Simulation summary

Formula & Space group & Case & Functional & Remark & Defect formation energy [eV] \\
\hline
NbTiC$_2$ & P4/mmm & neutral O at an interstitial site (O$_\text{i}$), 32-atom host supercell, chemical potentials taken from the elemental phases & MACE-MPA-0 (machine-learned potential) & - & 1.51 \\
Pt$_4$Os & R$\bar{3}$m & neutral Os-site vacancy (V$_\text{Os}$), Pt-rich case, periodic cell with 35 atoms & r2SCAN+SOC & doubtful: it includes the strain energy of another functional's geometry & 1.13 \\
ordered Cd$_{0.5}$Hg$_{0.5}$I$_2$ & P$\bar{4}$m2 & neutral H at an interstitial site (H$_\text{i}$), 24-atom host supercell, chemical potentials taken from the elemental phases & PBE+D3(BJ) & - & 1.62 \\
ordered AlSe$_{0.5}$S$_{0.5}$ & R3m & neutral Al antisite on the S site (Al$_\text{S}$), 28-atom host supercell, chemical potentials taken from the elemental phases & MACE-MPA-0+D3(BJ) (machine-learned potential) & - & 3.73 \\
MnSe & R$\bar{3}$m & neutral Mn-site vacancy (V$_\text{Mn}$), Mn-rich case, periodic cell with 28 atoms & PET-OMat-S (machine-learned potential) & - & -0.42 \\
Ti$_2$CO & R$\bar{3}$m & neutral Ti-site vacancy (V$_\text{Ti}$), 28-atom host supercell, chemical potentials taken from the elemental phases & PBE & doubtful: it includes the strain energy of another functional's geometry & 2.96 \\
ZrHf$_3$S$_5$Se$_3$ & Cm & neutral Zr antisite on the Hf site (Zr$_\text{Hf}$) (next to 5 S and 1 Se), 24-atom host supercell, chemical potentials taken from the elemental phases & r2SCAN+D3(BJ)-ATM & doubtful: it includes the strain energy of another functional's geometry & 0.01 \\
In3GaTeSe3 & P3m1 & neutral In-on-Ga antisite, 32-atom cell, from the pure elements & r2SCAN+D4 & - & 0.05 \\
Hf$_8$N$_5$ & P$\bar{4}$m2 & neutral N-site vacancy (V$_\text{N}$) (site 1 of 4), N-rich case, periodic cell with 26 atoms & PET-MAD-S 1.6 (machine-learned potential) & - & 3.99 \\
Ti$_3$CN$_2$ & I4/mmm & neutral Ti-site vacancy (V$_\text{Ti}$) (next to 4 C and 2 N), 30-atom host supercell, chemical potentials taken from the elemental phases & PET-MAD-S 1.6 (machine-learned potential) & - & 5.95 \\
NbS$_2$ & - & neutral Nb-site vacancy (V$_\text{Nb}$) in a sheet, S-rich case, periodic cell with 36 atoms & PET-OMat-S (machine-learned potential) & - & 2.44 \\
Ta2W2S5Se3 & Cm & neutral S-on-Se antisite (site 1 of 3), 24-atom cell, from the pure elements & PBE+D3(BJ) & - & -0.62 \\
Hf$_2$CN & R$\bar{3}$m & neutral C-site vacancy (V$_\text{C}$), 28-atom host supercell, chemical potentials taken from the elemental phases & MACE-MPA-0 (machine-learned potential) & - & 2.15 \\
RuReB$_4$ & P$\bar{6}$m2 & neutral B-site vacancy (V$_\text{B}$) (site 1 of 2), 24-atom host supercell, chemical potentials taken from the elemental phases & revTPSS & doubtful: it includes the strain energy of another functional's geometry & 2.55 \\
Ga2S2Te & I41md & neutral Ga vacancy, 30-atom cell, from the pure elements & PBE & - & 2.77 \\
AlGa$_7$P$_6$Sb$_2$ & Pm & neutral Sb antisite on the Ga site (Sb$_\text{Ga}$) (site 6 of 7), 32-atom host supercell, chemical potentials taken from the elemental phases & PBEsol & - & 2.20 \\